Computed values

Compound & Symmetry & Case & Theory & Result \\
\hline
AgSn5 & Cmmm & (100) surface, 5.0 Å film & PBEsol & density of electronic states g(E) within roughly 0.2 eV on either side of the Fermi level 0.395 states/eV per atom \\
ScMgS2 (11-20) & R-3m, rhombohedral & 3.6 Å film & mBEEF & density of electronic states g(E) within roughly 0.2 eV on either side of the Fermi level 0.859 states/eV per atom \\
Hf2Ta2NbC5 & I4/mmm & (001) surface, 11.2 Å film & HSE06 & density of electronic states g(E) within roughly 0.2 eV on either side of the Fermi level 0.236 states/eV per atom \\
Ag3Au8 & - & film with its surfaces parallel to the (100) planes, about 13 Å thick ({510} on the underlying cubic axes), with Hg for the outermost Au & r2SCAN & density of electronic states g(E) within roughly 0.2 eV on either side of the Fermi level 0.258 states/eV per atom \\
Hf2PtAu & P21/m & (010) surface, 8.7 Å film & LDA & density of electronic states g(E) within roughly 0.2 eV on either side of the Fermi level 0.815 states/eV per atom \\
InLa5Se4 & I4/m, tetragonal & - & AM05 & density of electronic states g(E) within roughly 0.2 eV on either side of the Fermi level 0.488 states/eV per atom \\
Os2U (10-10) & P63/mmc, hexagonal & 4.7 Å film & BEEF-vdW & density of electronic states g(E) within roughly 0.2 eV on either side of the Fermi level 2.087 states/eV per atom \\
TiTa2Ru4Al & R-3m & (11-20) surface, 8.7 Å film & r2SCAN & density of electronic states g(E) within roughly 0.2 eV on either side of the Fermi level 0.540 states/eV per atom \\
FeZrSb (11-20) & P63mc, hexagonal & 4.3 Å film & PBEsol & density of electronic states g(E) within roughly 0.2 eV on either side of the Fermi level 1.198 states/eV per atom; spin polarisation near the Fermi level -54.71 %; largest atomic spin magnetic moment 2.041 μ_B \\
Y2CaAs2 & P4/mbm, tetragonal & - & HISS & density of electronic states g(E) within roughly 0.2 eV on either side of the Fermi level 0.116 states/eV per atom \\
Ni2PdP (0 0 1) & Cmcm, orthorhombic & 6.5 Å film & r²SCAN+rVV10 & density of electronic states g(E) within roughly 0.2 eV on either side of the Fermi level 0.526 states/eV per atom \\
WVSi4 (1 0 1) & P4/mmm, tetragonal & 8.8 Å film & PBEsol & density of electronic states g(E) within roughly 0.2 eV on either side of the Fermi level 0.615 states/eV per atom \\